{"compound": "PdNi2Ag3In9", "space_group": "P3m1, no. 156", "system": "point defect Zn_Ag (site 3 of 3), 1/9 substitution", "method": "WC", "density of states within about 0.4 eV of the Fermi level [states/eV per atom]": 0.327}
{"compound": "BaPd2Au", "space_group": "R-3m", "system": "(11-20) surface, 11.6 Å film", "method": "HSE06", "remark": "doubtful: it includes the strain energy of another functional's geometry", "surface energy [J/m2]": 0.80}